Computed values

crystal  case  theory  remark  result
bare Rh(111)  ordered monolayer of the thiol C18H38S (R-SH → RS* + ½ H2, R = octadecyl), 4.02 molecules per nm², 1 per cell  r²SCAN+rVV10 on rev-vdW-DF2 geometries  not checked against measurements  grafting energy per molecule from the vapour onto the ungrafted surface (favourable when negative) -3.74 eV; bare-surface work function Φ_0 5.24 eV
intermediate in the aqueous cleavage of the Si-F bond of Si(SiH3)3-F (a cluster model of silicon after a halogen's etch) by OH⁻  1 further explicit water, etchant at 1 mol/L, associative path; at this point: adduct  ωB97M-V/SMD//B3LYP-D4  -  Si-F Wiberg bond order (bond to the leaving group) 0.14; IAO atomic charge at the Si centre 0.55 e; IAO charge on the leaving F -0.71 e; Wiberg bond order of the new Si–O bond 0.64